We ran harmonic transition-state theory on RPBE//rev-vdW-DF2 on H2O2* → 2 OH* on CH2CHCHCH2-precovered Mo(110) (1.8 CH2CHCHCH2/nm²) (1.12 nm² cell) (remark: the layer has a lower arrangement that the search missed; a lower path, on which other bonds change too, may exist; no saddle, as the path falls straight to the products; may be too fast, as any rise to the separated fragments isn't counted; a reactant or product has no intact minimum) and found that its log₁₀(k_−1/s⁻¹), reverse step, per site with θ = 1 for each reacting adsorbate, T = 300 °C is -27.4. When the reaction O2* → 2 O* on Rh(211) precovered with 1.7 (MeCp) per nm² (1.78 nm² cell) is calculated with harmonic transition-state theory on RPBE//rev-vdW-DF2 (remark: the layer has a lower arrangement that the search missed; counts from the reactant's rearranged layer; the top may be too high, as its layer is in a higher form than the reactant's), the log₁₀(k_−1/s⁻¹), reverse step, per site with θ = 1 for each reacting adsorbate, T = 300 °C is -7.4. We ran harmonic transition-state theory on rev-vdW-DF2 on SiClI3(ads) → SiClI2(ads) + I(ads) on NiSi(010) (Ni/Si termination, b < a < c) (remark: this method missed its lab check on barriers; it probably has a faster way to split; no saddle, as the path falls straight to the products; a reactant or product has no intact minimum) and found that its log₁₀(k_−1/s⁻¹), reverse step, per site with θ = 1 for each reacting adsorbate, T = 300 °C is 3.8. We ran harmonic transition-state theory on r2SCAN+rVV10//rev-vdW-DF2 on surface Al(CH3)3 splitting into Al(CH3)2 and CH3, all adsorbed, on Al/Ir-terminated IrAl(110) precovered with 2.9 CH2CHCH2 per nm² (1.02 nm² cell) (remark: the same calculation in rev-vdW-DF2 missed its lab check on clean surfaces' barriers; no saddle, as the path falls straight to the products) and found that its log₁₀(k_−1/s⁻¹), reverse step, per site with θ = 1 for each reacting adsorbate, T = 300 °C is 5.6 and its log10(sr) at 300 °C, with sr the reactive sticking coefficient without blocking by the layer is 0.0. We ran harmonic transition-state theory on rev-vdW-DF2 on the transfer of one hydrogen atom from adsorbed Mo(NH2)(CO)4 to the Mo/N-terminated β-Mo2N(001) surface to leave adsorbed Mo(NH)(CO)4 (remark: this method missed its lab check on barriers; the barrier may be far too high, as the path may not begin at the reactant's lowest pose) and found that its log₁₀(k_−1/s⁻¹), reverse step, per site with θ = 1 for each reacting adsorbate, T = 300 °C is 2.1. When the reaction SiH3CH3* → CH3* + SiH3* on Si-terminated Mo3Si(110) precovered with 3.7 PF3 per nm² (1.35 nm² cell) is calculated with harmonic transition-state theory on RPBE//rev-vdW-DF2 (remark: the layer rearranges into a higher form than its reference, and a lower one may exist), the log₁₀(k_−1/s⁻¹), reverse step, per site with θ = 1 for each reacting adsorbate, T = 300 °C is 4.4 and the log10(sr) at 300 °C, with sr the reactive sticking coefficient without blocking by the layer is -17.9. When Si3H8* → SiH3SiH2SiH2* + H* on the Si-terminated NbSi2(10-12) surface with 7.8 CH3/nm² preadsorbed (1.53 nm² cell) is calculated with harmonic transition-state theory on optB88-vdW//rev-vdW-DF2 (remark: the same calculation in rev-vdW-DF2 missed its lab check on clean surfaces' barriers; the surface itself rearranges; an adsorbed state may be short-lived; may include a further rebuilding of the surface; getting through the layer probably has a higher barrier), the log₁₀(k_−1/s⁻¹), reverse step, per site with θ = 1 for each reacting adsorbate, T = 300 °C is 10.2. When the reaction Si2H6* → SiH3SiH2* + H* on Si-terminated CoSi2(111) precovered with 0.7 iPr-dad per nm² (1.49 nm² cell, iPr-dad: 1,4-diisopropyl-1,4-diazabutadiene) is calculated with harmonic transition-state theory on RPBE//rev-vdW-DF2, the log₁₀(k_−1/s⁻¹), reverse step, per site with θ = 1 for each reacting adsorbate, T = 300 °C is 0.5 and the log10(sr) at 300 °C, with sr the reactive sticking coefficient without blocking by the layer is -10.1. When Al(N(CH3)2)2(C5H5)_ads → Al(N(CH3)2)2_ads + C5H5_ads on the Al-terminated NiAl (100) surface is calculated with harmonic transition-state theory on r2SCAN+rVV10//rev-vdW-DF2 (remark: the same calculation in rev-vdW-DF2 missed its lab check on barriers), the log₁₀(k_−1/s⁻¹), reverse step, per site with θ = 1 for each reacting adsorbate, T = 300 °C is 0.6 and the log10 of the fraction of gas-phase collisions with the surface that lead to reaction at 300 °C is 0.0. When CN* dissociation to C* and N* on the Al/Co termination of CoAl(110) is calculated with harmonic transition-state theory on optB88-vdW//rev-vdW-DF2 (remark: the same calculation in rev-vdW-DF2 missed its lab check on barriers), the log₁₀(k_−1/s⁻¹), reverse step, per site with θ = 1 for each reacting adsorbate, T = 300 °C is -4.2. We ran harmonic transition-state theory on optB88-vdW//rev-vdW-DF2 on Ta(CH3O)4(NH2)* → Ta(CH3O)4(NH)* + H* on the N-terminated ε-TaN(10-11) surface (remark: the same calculation in rev-vdW-DF2 missed its lab check on barriers) and found that its log₁₀(k_−1/s⁻¹), reverse step, per site with θ = 1 for each reacting adsorbate, T = 300 °C is -4.3. When the reaction NiCp(NO)* + O* → Ni(NO)* + cyclo[CH(O)CHCHCHCH]* on Ni(111) is calculated with harmonic transition-state theory on RPBE//rev-vdW-DF2 (remark: a ligand is bound by another atom than usual; the barrier may be too low, as DFT didn't follow the whole path; only an estimate, as no saddle converged), the log₁₀(k_−1/s⁻¹), reverse step, per site with θ = 1 for each reacting adsorbate, T = 300 °C is 3.0. When the reaction CO* → C* + O* on Al/Cu-terminated θ-CuAl2(101) is calculated with harmonic transition-state theory on RPBE//rev-vdW-DF2 (remark: the surface itself rearranges), the log₁₀(k_−1/s⁻¹), reverse step, per site with θ = 1 for each reacting adsorbate, T = 300 °C is -3.2. When SiCl3OC(CH3)(CHC(CH3)(O))* → acac* + SiCl3* over ScSi(010), Sc/Si termination, axes c < a < b (acac: acetylacetonate) is calculated with harmonic transition-state theory on r2SCAN+rVV10//rev-vdW-DF2 (remark: the same calculation in rev-vdW-DF2 missed its lab check on barriers; the path may rise further; it probably has a faster way to split; only an estimate, as no saddle converged), the log₁₀(k_−1/s⁻¹), reverse step, per site with θ = 1 for each reacting adsorbate, T = 300 °C is -3.3 and the log10 of the fraction of gas-phase collisions with the surface that lead to reaction at 300 °C is 0.0. When the reaction TiCpCl3* + SiH3* → TiCpCl2* + SiH3Cl* on Si/Ti-terminated Ti5Si3(0001) is calculated with harmonic transition-state theory on RPBE//rev-vdW-DF2 (remark: the program warned about an electronic state; an adsorbate's ring lies on the surface, and has nearly left its metal), the log₁₀(k_−1/s⁻¹), reverse step, per site with θ = 1 for each reacting adsorbate, T = 300 °C is -12.7. When the reaction HCOOH* + O* → HCOO* + OH* on Ru(10-15) precovered with 8.9 O per nm² (1.35 nm² cell) is calculated with harmonic transition-state theory on r2SCAN+rVV10//rev-vdW-DF2 (remark: the same calculation in rev-vdW-DF2 missed its lab check on clean surfaces' barriers; the layer rearranges into a higher form than its reference, and a lower one may exist; the search may have missed a lower arrangement of the layer), the log₁₀(k_−1/s⁻¹), reverse step, per site with θ = 1 for each reacting adsorbate, T = 300 °C is 5.4. We ran harmonic transition-state theory on optB88-vdW//rev-vdW-DF2 on Ni(tmeda)Cl2* + AlI3* → Ni(tmeda)Cl* + AlClI3* over Al-terminated Ni2Al3(10-11) (tmeda: tetramethylethylenediamine) (remark: the same calculation in rev-vdW-DF2 missed its lab check on barriers; an adsorbate has partly split; further bonds break past the saddle) and found that its log₁₀(k_−1/s⁻¹), reverse step, per site with θ = 1 for each reacting adsorbate, T = 300 °C is 9.6. We ran harmonic transition-state theory on RPBE//rev-vdW-DF2 on the reaction Al(Cp)* → Al* + (Cp)* on Al/Ru-terminated RuAl(110) and found that its log₁₀(k_−1/s⁻¹), reverse step, per site with θ = 1 for each reacting adsorbate, T = 300 °C is 8.0 and its log10 of the fraction of gas-phase collisions with the surface that lead to reaction at 300 °C is 0.0. When the reaction Rh(CH2CHCH2)* → Rh* + CH2CHCH2* on Al/Rh-terminated RhAl(110) precovered with 3.0 Cl per nm² (1.01 nm² cell) is calculated with harmonic transition-state theory on rev-vdW-DF2 (remark: this method missed its lab check on clean surfaces' barriers; DFT didn't follow the whole path), the log₁₀(k_−1/s⁻¹), reverse step, per site with θ = 1 for each reacting adsorbate, T = 300 °C is 5.7. When SiH3N(C(CH3)(NCH(CH3)2))(CH(CH3)2)* → SiH2N(C(CH3)(NCH(CH3)2))(CH(CH3)2)* + H* on Co(0001) is calculated with harmonic transition-state theory on rev-vdW-DF2 (remark: this method missed its lab check on barriers; the path may rise further; it probably has a faster way to split; only an estimate, as no saddle converged; further bonds break past the saddle), the log₁₀(k_−1/s⁻¹), reverse step, per site with θ = 1 for each reacting adsorbate, T = 300 °C is -8.7 and the log10 of the fraction of gas-phase collisions with the surface that lead to reaction at 300 °C is -2.8. We ran harmonic transition-state theory on RPBE//rev-vdW-DF2 on the reaction Al(CH3)3* → Al(CH3)2* + CH3* on Al-terminated Al3Ta(110) precovered with 5.7 I per nm² (1.4 nm² cell) (remark: an adsorbed state may be short-lived; the layer rearranges into a higher form than its reference, and a lower one may exist; only an estimate, as no saddle converged) and found that its log₁₀(k_−1/s⁻¹), reverse step, per site with θ = 1 for each reacting adsorbate, T = 300 °C is 7.4. We ran harmonic transition-state theory on RPBE//rev-vdW-DF2 on the dissociation of adsorbed O3 into adsorbed O2 and O on O-precovered Ir(211) (9.1 O atoms per nm²) (1.09 nm² cell) (remark: the layer rearranges into a higher form than its reference, and a lower one may exist; the layer has a lower arrangement that the search missed; the search may have missed a lower arrangement of the layer; no saddle, as the path falls straight to the products) and found that its log₁₀(k_−1/s⁻¹), reverse step, per site with θ = 1 for each reacting adsorbate, T = 300 °C is -7.3. We ran harmonic transition-state theory on r2SCAN+rVV10//rev-vdW-DF2 on the reaction Si3H8(a) + Br(a) → SiH3SiH2SiH2(a) + HBr(a) on Si-terminated (112) tetragonal MoSi2 precovered to 6.5 Br per nm² (1.24 nm² cell) (remark: the same calculation in rev-vdW-DF2 missed its lab check on clean surfaces' barriers; the surface itself rearranges; the layer rearranges into a higher form than its reference, and a lower one may exist; the layer has a lower arrangement that the search missed; the barrier may be too high, as the path starts above the reactants' lowest state) and found that its log₁₀(k_−1/s⁻¹), reverse step, per site with θ = 1 for each reacting adsorbate, T = 300 °C is 0.2. We ran harmonic transition-state theory on r2SCAN+rVV10//rev-vdW-DF2 on Zn(C2H5)2Cl(ads) → Zn(C2H5)2(ads) + Cl(ads) on the W(110) surface (remark: the same calculation in rev-vdW-DF2 missed its lab check on barriers; no saddle, as the path falls straight to the products) and found that its log₁₀(k_−1/s⁻¹), reverse step, per site with θ = 1 for each reacting adsorbate, T = 300 °C is -3.7. We ran harmonic transition-state theory on r2SCAN+rVV10//rev-vdW-DF2 on H elimination from adsorbed SiH3CH3 to adsorbed SiH2CH3 on Si-terminated PtSi(011) (lattice axes b < a < c) carrying 5.1 F/nm² (1.58 nm² cell) (remark: the same calculation in rev-vdW-DF2 missed its lab check on clean surfaces' barriers) and found that its log₁₀(k_−1/s⁻¹), reverse step, per site with θ = 1 for each reacting adsorbate, T = 300 °C is 9.4. When the elementary step NiCl2(ads) → NiCl(ads) + Cl(ads) on N(CH3)2-precovered (3.8 nm⁻²) δ-Ni2Si(100) with Ni termination, indexed in the b < a < c setting (1.05 nm² cell) is calculated with harmonic transition-state theory on optB88-vdW//rev-vdW-DF2 (remark: the same calculation in rev-vdW-DF2 missed its lab check on clean surfaces' barriers; the layer rearranges into a higher form than its reference, and a lower one may exist; the surface itself rearranges), the log₁₀(k_−1/s⁻¹), reverse step, per site with θ = 1 for each reacting adsorbate, T = 300 °C is 10.7. When the reaction Zr(CH3)Cp2Cl* + H* → ZrCp2Cl* + CH4* on Al-terminated D023-ZrAl3(110) is calculated with harmonic transition-state theory on r2SCAN+rVV10//rev-vdW-DF2 (remark: the same calculation in rev-vdW-DF2 missed its lab check on barriers), the log₁₀(k_−1/s⁻¹), reverse step, per site with θ = 1 for each reacting adsorbate, T = 300 °C is -2.0. When the reaction Si3H8* + F* → SiH3SiH2SiH2* + HF* on Si-terminated ZrSi2(021) (axes c < a < b) is calculated with harmonic transition-state theory on RPBE//rev-vdW-DF2 (remark: the path may rise further; a lower path, on which other bonds change too, may exist; only an estimate, as no saddle converged), the log₁₀(k_−1/s⁻¹), reverse step, per site with θ = 1 for each reacting adsorbate, T = 300 °C is 6.2. When H2O_ads + I_ads → HI_ads + OH_ads on mixed Al/Cu-terminated η2-CuAl(001) (b < c < a) is calculated with harmonic transition-state theory on rev-vdW-DF2 (remark: this method missed its lab check on barriers), the log₁₀(k_−1/s⁻¹), reverse step, per site with θ = 1 for each reacting adsorbate, T = 300 °C is 11.8. We ran harmonic transition-state theory on RPBE//rev-vdW-DF2 on the reaction acac* + CH3CH2OH* → Hacac* + CH3CH2O* on Cu(111) (Hacac: acetylacetone (enol), acac: acetylacetonate) and found that its log₁₀(k_−1/s⁻¹), reverse step, per site with θ = 1 for each reacting adsorbate, T = 300 °C is 9.1.